At the DFT-r2SCAN level, V2Pd3 [I4/mmm] (+3% uniaxial strain along [110]) shows a calculated band gap of 0.0 eV.

At the GW (G₀W₀@HSE06) level, AlLiSiGeO6 [#3] ((010) in-plane biaxial strain of +1%) shows a calculated band gap of 8.0 eV.

At the DFT-HSE06 level, NbY3O7 [#62] shows a calculated band gap of 4.6 eV.

According to ωB97X, H2Ca2O3 [#164] (+1.6% axial strain along [11-20] at fixed cross-section) has a calculated band gap of 10.2 eV.

According to DFT-r2SCAN, 1T-platinum disulfide (sheared by +2.25% between the [11-20] and [0001] axes) has a calculated band gap of 0.8 eV. Experiment gives unstrained PtS2 (P-3m1) a band gap of 0.95 eV.

According to DFT-r2SCAN, SnIn2Pd3Cu3Sb [#6] ((001) in-plane biaxial strain of +1.5%) has a calculated band gap of 0.0 eV.

According to DFT-HSE06, SnMgP2O8 [#12] ((010) in-plane biaxial strain of +1%) has a calculated band gap of 4.9 eV.

At the DFT-HSE06 level, Pd2V [#71] ((010) in-plane biaxial strain of +2%) shows a calculated band gap of 0.0 eV.

At the DFT-r2SCAN level, Mo3W2Ta3 [#71] (+0.8% uniaxial strain parallel to [010]) shows a calculated band gap of 0.0 eV.

At the CAM-B3LYP level, BaAu2P4 [Fddd] (at 6 GPa) shows a calculated band gap of 3.5 eV.

At the DFT-HSE06 level, Pd2Pt2La4As3P [#5] ((001) in-plane biaxial strain of +1%) shows a calculated band gap of 0.0 eV.

At the HSE06+D3 level, fcc argon [#225] shows a calculated band gap of 10.2 eV. In experiments on it, the band gap is 14.16 eV (solid, 4.2 K, exciton absorption series limit).